triclinic Ca₄HfN₄ in P-1, +1% biaxial strain in the (100) plane by PET-OMat-S (machine-learned potential) => volume per atom 17 Å³/atom
rhombohedral ZnSiO₃ in R3c by PET-OMat-S (machine-learned potential) => second-order elastic constant C44 116.1 GPa, ν_VRH 0.254, longitudinal wave speed cL in a polycrystal 8.725 km s⁻¹, vt (polycrystal) 5.012 km s⁻¹, Debye temperature from elastic constants 806.1 K
vacancy-ordered double perovskite Cs₂WCl₆ by revTPSS => density of electronic states g(E) within roughly 0.2 eV on either side of the Fermi level 1.433 states/eV per atom
tetragonal Sr₂RuTiO₆ in P4/mmm, +0.8% biaxial strain in the (001) plane by DFT (PBE) => ε⊥ (normal to the (001) plane) -0.494 %
rhombohedral Sc₅In₂N₇ in R-3m by DFT-LDA (remark: doubtful: it includes the strain energy of another functional's geometry) => formation energy -1.7 eV per atom
trigonal Hf₃Mo₂CrN₆ in P3m1 by DFT (PBEsol) (remark: not the ground state) => formation energy -1.0 eV per atom
CdTe, -1.2% biaxial strain in the (001) plane by PET-OMAD-S (machine-learned potential) => lowest optical-branch frequency at the BZ center (negative for an imaginary mode) 144.9 1/cm
MoO₃, two-dimensional crystal, +1.5% biaxial strain in its plane by DFT-LDA => ionization potential (IP) 8.8 eV
monoclinic LaY₃O₆ in Pm by r2SCAN meta-GGA (remark: doubtful: it includes the strain energy of another functional's geometry) => formation energy -3.8 eV per atom
trigonal ordered AlTe₀.₅Se₀.₂₅S₀.₂₅ in P3m1, -1.5% biaxial strain in the (0001) plane by CHGNet 0.3.0+D3(BJ) (machine-learned potential) => elastic strain energy 2.021 meV per atom, average in-plane stress (σxx + σyy)/2 (tensile > 0) -0.914 GPa
orthorhombic W₃VS₈ in Imm2, +0.5% uniaxial strain along [100] by PBE+D3(BJ) => volume per atom 17 Å³/atom
2H-MoTe2 in P63/mmc, -2% biaxial strain in the (0001) plane by rev-vdW-DF2 => lowest optical-branch frequency at the BZ center (negative for an imaginary mode) 25.20 1/cm